DFT results

[PBEsol on HSE06 geometries] corundum (Al₂O₃), Ta(Al), charge -3, spin 1/2, about C1 symmetry, nucleus: Al with 6 O at 1.72 to 2.02 Å, 3.5 Å from the atom with the most spin (remark: this charge is never the stable one; the isotropic part lacks core polarization): a_iso(²⁷Al) = 15.5 MHz, ²⁷Al anisotropic hyperfine constant b (A∥ = a + 2b) = 0.99 MHz
[HSE06] wurtzite AlN (P6₃mc, no. 186), Hf(Al)-Si(Al) pair, charge -1, spin 1/2, about Cs symmetry, nucleus: Al with 4 N at 1.88 to 1.90 Å, 5.29 Å from the atom with the most spin, mean of 2 alike (remark: the isotropic part lacks core polarization): a_iso(²⁷Al) = 11.7 MHz, ²⁷Al anisotropic hyperfine constant b (A∥ = a + 2b) = 0.71 MHz